{"compound": "Sr2MnTeO6", "space_group": "I4/m", "system": "(100) surface, 8.4 Å film", "method": "r2SCAN+rVV10", "remark": "not the ground state", "surface energy per unit area [J m-2]": 1.0}
{"compound": "LuO₂ (010) surface", "space_group": "#12", "system": "film thickness 3.6 Å", "method": "r2SCAN+SOC", "surface energy per unit area [J m-2]": 1.4}